DFT results

PBE run on trigonal Hg3SSeTe (11-20) surface (P3m1), film 8.9 angstroms in thickness finished: theoretical bandgap energy = 0.69 eV
r2SCAN+D4 run on tetragonal CaHBr (P4/nmm) finished: theoretical bandgap energy = 4.43 eV
vdW-DF-cx run on orthorhombic PbSnO2 (Pmma), freestanding sheet, 2-layer slab finished: theoretical bandgap energy = 1.26 eV
HSE06 run on ScAlN2 (P4/mmm), (110) surface, 19.3 Å film finished: theoretical bandgap energy = 2.14 eV